Computed values

According to r2SCAN+rVV10 with HSE06 band edges, a film of AlN(11-20) [P6_3mc] on CdP2(100) [Pna2_1] has a valence offset (film less substrate) of -1.69 eV and a conduction offset (film less substrate) of 1.84 eV.

At the r2SCAN+rVV10 with HSE06 band edges level, a film of GaSb(110) [F-43m] on MnO2(110) [P4_2/mnm] shows a valence offset (film less substrate) of 1.41 eV and a conduction offset (film less substrate) of 0.254 eV.

At the r2SCAN+rVV10 with HSE06 band edges level, a film of P2O5(100) [Pnma] on CuAlTe2(110) [I-42d] shows a valence offset (film less substrate) of -6.48 eV and a conduction offset (film less substrate) of -0.987 eV.

At the r2SCAN+rVV10 with HSE06 band edges level, a film of SrF2(110) [Fm-3m] on ZnAl2Te4(001) [I-4], lattice match 3 shows a valence offset (film less substrate) of -5.58 eV and a conduction offset (film less substrate) of 1.29 eV.

At the r2SCAN+rVV10 with HSE06 band edges level, Fm-3m NaI(100) on Pm-3m KHgF3(100) shows a valence offset (film less substrate) of 1.14 eV and a conduction offset (film less substrate) of 3.44 eV.

According to r2SCAN+rVV10 with HSE06 band edges, a film of CrCl3(0001) [R-3] on Ca2Pt3O8(0001) [R-3m] has a valence offset (film less substrate) of -1.95 eV and a conduction offset (film less substrate) of -1.00 eV.

According to r2SCAN+rVV10 with HSE06 band edges, a film of LiF(100) [Fm-3m] on AlSb(100) [F-43m] has a valence offset (film less substrate) of -6.67 eV and a conduction offset (film less substrate) of 3.62 eV.

According to r2SCAN+rVV10 with HSE06 band edges, I-42m Cu2HgSiTe4(110) on P63/mmc MoSe2(0001) has a valence offset (film less substrate) of 0.611 eV and a conduction offset (film less substrate) of -0.0965 eV.